Compound & Symmetry & System & Method & Remark & Result \\
\hline
orthorhombic MoNbS₄ & Pmmn & - & rVV10 & - & density of states within about 0.4 eV of the Fermi level 0.558 states/eV per atom; shear modulus (Hill average) 28.07 GPa; Young's modulus (Hill average) 71.79 GPa; Poisson's ratio (Hill average) 0.279 \\
tetragonal AlPd₆Sb & P4/mmm & - & PBEsol & doubtful: it relaxed to a cell whose proportions differ from the given one's by over 8% & density of states within about 0.4 eV of the Fermi level 0.450 states/eV per atom \\
Rh5Pt & P4/mmm & - & HSE03 & - & density of states within about 0.4 eV of the Fermi level 1.064 states/eV per atom \\
orthorhombic Al₆CuNi₂Pt₃ & Cmmm & -1.5% (001) biaxial strain & r2SCAN & - & density of states within about 0.4 eV of the Fermi level 0.348 states/eV per atom; energy relative to the unstrained cell 1.358 meV/atom; mean in-plane stress, positive in tension -0.727 GPa \\
triclinic C₈H₈O₂Te₂ & P-1 & pressure: 3 GPa & LDA & - & density of states within about 0.4 eV of the Fermi level 0.090 states/eV per atom \\
cubic CaO₁₂V₇ & Im-3 & - & r2SCAN & - & density of states within about 0.4 eV of the Fermi level 0.498 states/eV per atom; spin polarisation near the Fermi level 100 %; largest spin moment on one atom 2.086 μB \\
tetragonal Bi₄Br₂O₆Sr & I4/mmm & - & r2SCAN & - & density of states within about 0.4 eV of the Fermi level 0.137 states/eV per atom \\
tetragonal AgGdMg₂ & I4/mmm & - & HSE06 & - & density of states within about 0.4 eV of the Fermi level 0.408 states/eV per atom; shear modulus (Hill average) 20.14 GPa; Young's modulus (Hill average) 52.84 GPa; largest spin moment on one atom 7.415 μB; Poisson's ratio (Hill average) 0.312; longitudinal speed of sound in a polycrystal 3.562 km/s \\
orthorhombic AsPd₂ & Cmc2₁ & - & r2SCAN & - & density of states within about 0.4 eV of the Fermi level 0.361 states/eV per atom \\
tetragonal MgNiPt₂ & P4/mmm & ferromagnetic order & PBEsol & - & density of states within about 0.4 eV of the Fermi level 0.941 states/eV per atom; spin polarisation near the Fermi level -13.37 %; shear modulus (Hill average) 81.41 GPa; Young's modulus (Hill average) 212.6 GPa; elastic constant C11 269.8 GPa; elastic constant C12 157.4 GPa \\
La2NiSb & Pnma & +2% uniaxial strain along [001], other dimensions held & r2SCAN & - & density of states within about 0.4 eV of the Fermi level 0.753 states/eV per atom; energy relative to the unstrained cell 2.532 meV/atom; uniaxial stress, positive in tension 1.358 GPa \\
trigonal CuF₆I & P3m1 & - & PBEsol & - & density of states within about 0.4 eV of the Fermi level 0.352 states/eV per atom; energy relative to the R-3 order 62.28 meV/atom \\
cubic AlIrTaTc & P-43m & - & MS1 & - & density of states within about 0.4 eV of the Fermi level 0.225 states/eV per atom; energy relative to the F-43m order 34.13 meV/atom \\
cubic Fe₇Hf₄MnTa₄ & P-43m & - & r2SCAN+SOC & - & density of states within about 0.4 eV of the Fermi level 0.541 states/eV per atom; largest spin moment on one atom 1.168 μB; largest orbital moment on one atom, in size 0.024 μB \\
rhombohedral GaMg₂O₈Ti₃ & R-3m & cell parameters taken from Mg₂Al₃GaO₈ & r2SCAN & - & density of states within about 0.4 eV of the Fermi level 0.415 states/eV per atom \\
trigonal Hf₃S₄Te₄V & P3m1 & - & rVV10 & - & density of states within about 0.4 eV of the Fermi level 0.417 states/eV per atom; spin polarisation near the Fermi level 35.41 %; largest spin moment on one atom 1.384 μB \\
orthorhombic Ba₂Hf₁₃O₂₂ & Cmce & - & MS0 & - & density of states within about 0.4 eV of the Fermi level 0.273 states/eV per atom \\
tetragonal IrRu₂Ti₃ & I4/mmm & I4/mmm atomic arrangement with 67% mixed pairs & r2SCAN & - & density of states within about 0.4 eV of the Fermi level 0.869 states/eV per atom; energy relative to the P4/mmm order -7.735 meV/atom \\
ZrTi6Sn4 & R-3m & +2% biaxial strain in the (0001) plane & MS1 & - & density of states within about 0.4 eV of the Fermi level 1.016 states/eV per atom \\
orthorhombic AgBaBiPdSb & Pma2 & pressure: 3 GPa & r2SCAN & - & density of states within about 0.4 eV of the Fermi level 0.375 states/eV per atom \\
tetragonal NiPt₂Zr & I4/mmm & - & r2SCAN & - & density of states within about 0.4 eV of the Fermi level 0.675 states/eV per atom \\
rhombohedral GaMn₃Se₈V & R3m & - & r2SCAN & doubtful & density of states within about 0.4 eV of the Fermi level 0.290 states/eV per atom; spin polarisation near the Fermi level 39.68 %; largest spin moment on one atom 3.005 μB \\
trigonal Re₃S₄Se₄Ti & P3m1 & - & GAM & - & density of states within about 0.4 eV of the Fermi level 0.779 states/eV per atom \\
orthorhombic CoSiTi & Pnma & -2.4% (001) biaxial strain & LAK & - & density of states within about 0.4 eV of the Fermi level 0.692 states/eV per atom \\